Computed values

With rev-vdW-DF2, we obtain for the band of the Ru-O stretch of O bonded to Mo and Ru (mixed with the skeletal bend at Mo bonded to Cl, two O and three Ru; Mo-Cl stretch of Cl bonded to Mo; the higher in wavenumber of 2 such; one mode per cell) at the reacting site after the step MoO2Cl2 → MoO2Cl* + Cl* on bare Ru(0001) (1.0 nm² cell) (remark: such values missed their lab check in r2SCAN+rVV10; the product may have lower forms) an ω_harm of 418 cm⁻¹.
Calculations on the band of the Si-O stretch of OH bonded to Si (the lower in wavenumber of 2 such; one mode per cell) at the reacting site after the step O-SiH3* + H2O → O-SiH2(OH)* + H2 (earlier: SiH3(NiPr2) binds at O-H and loses NiPr2 as HNiPr2) on hydroxylated α-cristobalite SiO2(101) (single silanols, 4.9 OH/nm²) (lateral cell size 1.6 nm²) with GGA-PBEsol (remark: such values missed their lab check in r2SCAN+rVV10; the product may have lower forms) yield an ω_harm of 842 cm⁻¹.
Calculations on gaseous SnOBr2 (name: dibromooxotin) with ωB97X-D3(BJ) yield a mode 1 harmonic frequency (6 modes sorted low to high) of 82 cm⁻¹, a mode 2 harmonic frequency (6 modes sorted low to high) of 128 cm⁻¹, a mode 3 harmonic frequency (6 modes sorted low to high) of 141 cm⁻¹, a mode 4 harmonic frequency (6 modes sorted low to high) of 273 cm⁻¹, a mode 5 harmonic frequency (6 modes sorted low to high) of 292 cm⁻¹ and a mode 6 harmonic frequency (6 modes sorted low to high) of 864 cm⁻¹.
Calculations on the band of the Si-H stretch of SiH bonded to three Si (2 modes per cell) at the reacting site before the step PH3(g) → PH2* + H* (at two bonded surface atoms (bare Si and bare Si)) on H-terminated Si(110) (apart from the reaction site) (lateral cell size 1.3 nm²) with GGA-PBEsol yield an intensity-weighted band centre (harmonic) of 2081 cm⁻¹.
With rev-vdW-DF2, we obtain for the band of the symmetric C-H stretch of CH3 bonded to N (mixed with the C-H stretch of CH2 bonded to C and N; one mode per cell) at the reacting site after the step N-H* + Hf(NEtMe)4 → N-Hf(NEtMe)3* + HNEtMe on (0001)-oriented β-Si3N4 with 6.0 NH2 and 6.0 NH surface species per nm² (lateral cell size 1.5 nm²) (remark: such values missed their lab check in r2SCAN+rVV10; the product may have lower forms) an ω_harm of 2842 cm⁻¹.
Calculations on gaseous TeOBr⁻ (singlet, anion of: bromooxotellurium) with ωB97X-D3(BJ) (remark: a ground state's spin is unsure) yield a mode 1 harmonic frequency (3 modes sorted low to high) of 146 cm⁻¹, a mode 2 harmonic frequency (3 modes sorted low to high) of 211 cm⁻¹ and a mode 3 harmonic frequency (3 modes sorted low to high) of 795 cm⁻¹.
With GGA-PBEsol, we obtain for the band of the bend of OH bonded to two Hf (the 2nd highest in wavenumber of 5 such; one mode per cell) at the reacting site after the step O-H* + HfBr4 → O-HfBr3* + HBr on HfO2(-111) (monoclinic, hydroxylated, terminal OH 2.3/nm², bridging OH 2.3/nm²) (lateral cell size 1.3 nm²) (remark: such values missed their lab check in r2SCAN+rVV10; the product may have lower forms) an ω_harm of 1031 cm⁻¹.
Calculations on the band of the scissor of NH2 bonded to Al (3 modes per cell) at the reacting site before the step N-H* + Hf(NEtMe)4 → N-Hf(NEtMe)3* + HNEtMe on (10-10) surface of AlN with one NH2 group bonded to each outermost aluminum and one hydrogen atom to each outermost nitrogen (lateral cell size 0.9 nm²) with rev-vdW-DF2 yield an intensity-weighted band centre (harmonic) of 1521 cm⁻¹.
Calculations on the band of the umbrella of SiH3 bonded to Si (one mode per cell) at the reacting site after the step Si2H6(g) → Si2H5* + H* (at neighbouring atoms of two dimers in one row (bare Ge and bare Ge)) on clean Ge(001)-2×1 (2.6 nm² cell) with rev-vdW-DF2 (remark: the product may have lower forms) yield an ω_harm of 821 cm⁻¹.
With r²SCAN, we obtain for a Cl–Si defect pair (Cl_C–Si_C) in 4H-silicon carbide (P6_3mc, no. 186) (4H polytype, charge +1, Cs symmetry, local vibrational mode: the 2nd highest of 3, in a phonon gap) (remark: its lab check passed, but had no case like this; the structure may be metastable in r2SCAN) a harmonic vibrational wavenumber of 685 cm⁻¹ and an ω_harm (defect ²⁸Si → ³⁰Si) of 675 cm⁻¹.
Calculations on the band of the scissor of SiH2 bonded to Cl and O (mixed with the wag of SiH2 bonded to Cl and O; one mode per cell) at the reacting site after the step O-H* + SiH2Cl2 → O-SiH2Cl* + HCl on hydroxylated (0001) surface of α-Al2O3 at a bridging OH coverage of 15.3 nm⁻² (lateral cell size 1.4 nm²) with r2SCAN+rVV10 (remark: such values missed their lab check in r2SCAN+rVV10; the product may have lower forms) yield an ω_harm of 1027 cm⁻¹ and a harmonic wavenumber after deuteration (H → D) of 748 cm⁻¹.
Calculations on the band of the symmetric stretch of H bonded to two Si (one mode per cell) at the reacting site after the step Si2H6(g) → Si2H5* + H* (at the two atoms of one dimer (bare Si and bare Si)) on clean Si0.75Ge0.25(001)-2×1 (lateral cell size 2.4 nm²) with r2SCAN+rVV10 (remark: the product may have lower forms) yield an ω_harm of 1002 cm⁻¹ and a harmonic wavenumber after deuteration (H → D) of 719 cm⁻¹.
With ωB97X-D3(BJ), we obtain for gaseous SbOF2 (name: difluorooxoantimony) a mode 1 harmonic frequency (6 modes sorted low to high) of 179 cm⁻¹, a mode 2 harmonic frequency (6 modes sorted low to high) of 198 cm⁻¹, a mode 3 harmonic frequency (6 modes sorted low to high) of 233 cm⁻¹, a mode 4 harmonic frequency (6 modes sorted low to high) of 611 cm⁻¹, a mode 5 harmonic frequency (6 modes sorted low to high) of 641 cm⁻¹ and a mode 6 harmonic frequency (6 modes sorted low to high) of 661 cm⁻¹.
With ωB97X-D3(BJ), we obtain for gaseous BCl2Br⁻ (doublet, anion of: bromodichloroborane) a mode 1 harmonic frequency (6 modes sorted low to high) of 181 cm⁻¹, a mode 2 harmonic frequency (6 modes sorted low to high) of 187 cm⁻¹, a mode 3 harmonic frequency (6 modes sorted low to high) of 290 cm⁻¹, a mode 4 harmonic frequency (6 modes sorted low to high) of 472 cm⁻¹, a mode 5 harmonic frequency (6 modes sorted low to high) of 661 cm⁻¹ and a mode 6 harmonic frequency (6 modes sorted low to high) of 727 cm⁻¹.
With PBEsol at r2SCAN's lattice, we obtain for a Mn–H defect pair (Mn_Ga–H_i) in gallium(III) nitride (GaN) (charge +1, Cs symmetry, local vibrational mode: the 3rd highest of 4) (remark: may lie within the host's longitudinal optical band) a harmonic vibrational wavenumber of 752 cm⁻¹.
With rev-vdW-DF2, we obtain for the band of the bend of OH bonded to three Zn (the higher in wavenumber of 2 such; one mode per cell) at the reacting site after the step O-H* + MoO2Cl2 → O-MoO2Cl* + HCl on hydroxylated (0001) face of wurtzite-phase ZnO with bridging OH at an areal density of 5.6 nm⁻² (lateral cell size 1.1 nm²) (remark: such values missed their lab check in r2SCAN+rVV10; the slab has an unscreened polarization field; the product may have lower forms) an ω_harm of 694 cm⁻¹.
Calculations on gaseous NCl3 (name: nitrogen trichloride) with ωB97X-D3(BJ) yield a mode 1 harmonic frequency (6 modes sorted low to high) of 278 cm⁻¹, a mode 2 harmonic frequency (6 modes sorted low to high) of 278 cm⁻¹, a mode 3 harmonic frequency (6 modes sorted low to high) of 373 cm⁻¹, a mode 4 harmonic frequency (6 modes sorted low to high) of 568 cm⁻¹, a mode 5 harmonic frequency (6 modes sorted low to high) of 761 cm⁻¹ and a mode 6 harmonic frequency (6 modes sorted low to high) of 762 cm⁻¹.
With ωB97X-D3(BJ), we obtain for gaseous NiCl2⁺ (doublet, cation of: nickel dichloride) (remark: a ground state's spin is unsure) a mode 1 harmonic frequency (3 modes sorted low to high) of 177 cm⁻¹, a mode 2 harmonic frequency (3 modes sorted low to high) of 355 cm⁻¹ and a mode 3 harmonic frequency (3 modes sorted low to high) of 420 cm⁻¹.
Calculations on gaseous YCl2⁺ (singlet, cation of: yttrium dichloride) with ωB97X-D3(BJ) yield a mode 1 harmonic frequency (3 modes sorted low to high) of 86 cm⁻¹, a mode 2 harmonic frequency (3 modes sorted low to high) of 434 cm⁻¹ and a mode 3 harmonic frequency (3 modes sorted low to high) of 451 cm⁻¹.
Calculations on a Cl–H defect pair (Cl_O–H_i) in monoclinic zirconium oxide (charge 0, at a 3-fold site of O, C1 symmetry, local vibrational mode: the 2nd highest of 3) with PBEsol at r2SCAN's lattice yield a harmonic mode frequency ω (72-site supercell, Brillouin zone sampled at one point) of 1088 cm⁻¹.
With ωB97X-D3(BJ), we obtain for gaseous MoO2Cl (name: chlorodioxomolybdenum) a mode 1 harmonic frequency (6 modes sorted low to high) of 115 cm⁻¹, a mode 2 harmonic frequency (6 modes sorted low to high) of 170 cm⁻¹, a mode 3 harmonic frequency (6 modes sorted low to high) of 325 cm⁻¹, a mode 4 harmonic frequency (6 modes sorted low to high) of 458 cm⁻¹, a mode 5 harmonic frequency (6 modes sorted low to high) of 1034 cm⁻¹ and a mode 6 harmonic frequency (6 modes sorted low to high) of 1088 cm⁻¹.
Calculations on gaseous SeO2F⁻ (singlet, anion of: fluorodioxoselenium) with ωB97X-D3(BJ) yield a mode 1 harmonic frequency (6 modes sorted low to high) of 275 cm⁻¹, a mode 2 harmonic frequency (6 modes sorted low to high) of 308 cm⁻¹, a mode 3 harmonic frequency (6 modes sorted low to high) of 408 cm⁻¹, a mode 4 harmonic frequency (6 modes sorted low to high) of 496 cm⁻¹, a mode 5 harmonic frequency (6 modes sorted low to high) of 965 cm⁻¹ and a mode 6 harmonic frequency (6 modes sorted low to high) of 970 cm⁻¹.
With ωB97X-D3(BJ), we obtain for gaseous W(O)H⁺ (triplet, cation of: hydridooxotungsten) a mode 1 harmonic frequency (3 modes sorted low to high) of 680 cm⁻¹, a mode 2 harmonic frequency (3 modes sorted low to high) of 1174 cm⁻¹ and a mode 3 harmonic frequency (3 modes sorted low to high) of 2113 cm⁻¹.
With PBEsol at r2SCAN's lattice, we obtain for B in an interstitial position in diamond (carbon) (charge +1, Cs but nearly C2v symmetry, local vibrational mode: the 2nd highest of 2) (remark: the structure may be metastable in r2SCAN) a harmonic vibrational wavenumber of 1496 cm⁻¹.